Computed values

According to transition-state theory on r2SCAN+rVV10 (no better than guessing on published processes), the initial uptake of Hf(NO3)4 after the inhibitor acetic acid (100 Pa; a layer with a one-molecule gap in each cell wherever it stays) on bare tungsten(110) versus amorphous SiO2, OH coverage 4.1 nm⁻² (at 10 Pa precursor) (remark: this method missed its lab check on sticking probabilities; first steps on ideal surfaces, not a film's selectivity; one patch of a glass that a learned potential made; the limits are for a further step that takes 1 s or no time; the slab has a lower form; this approach missed its lab check on selectivity; uptake on W(110) is rough) has a lower bound on the base-10 logarithm of the uptake rate on W(110) relative to SiO2 at 150 °C of 0.0 and an upper bound for the uptake rate on W(110) relative to that on SiO2, as log10, at 150 °C of 1.2.